Crystal	Space group	System	Functional	Result	measured
EuGa14SiAs16	I-42m	(112) surface	r2SCAN meta-GGA	specific surface energy 0.74 J m-2	-
(101)-oriented orthorhombic TiCuSi surface	Pnma	-	r2SCAN meta-GGA	workfunction 3.90 eV	-
CdIn4P4S	R3m	-	HSE06 hybrid DFT	calculated smallest direct band-gap energy Eg,dir 1.30 eV; calculated fundamental gap including spin–orbit effects 1.26 eV	-
monoclinic Fe3Se4	C2/m	-	r2SCAN meta-GGA	D_calc 5.70 g/cm3; energy above the convex hull of competing phases 87 meV/atom; energy of cohesion 3.77 eV per atom; Fermi-level density of states 0.42 per eV per atom	density 6.52 g/cm³ (monoclinic, pseudo NiAs type, powder, 293 K, X-ray density from cell, neutron diffraction)
tetragonal AgPdIn2Te4	I-42m	-	r2SCAN+rVV10	cell volume per atom 32.1 Å³/atom	-
orthorhombic LaAg2AlS4	I222	-	r2SCAN meta-GGA	D_calc 4.89 g/cm3; energy above the convex hull of competing phases 58 meV/atom; energy of cohesion 4.35 eV per atom	-
orthorhombic Al2BN3	Cmc21	-	DD-RSH-CAM	calculated energy by which the lowest direct gap exceeds the band gap with the DD-RSH-CAM functional 0.15 eV	-
(001)-oriented tetragonal Li2PbO2 surface	I4/mmm	-	r2SCAN meta-GGA	specific surface energy 0.03 J m-2	-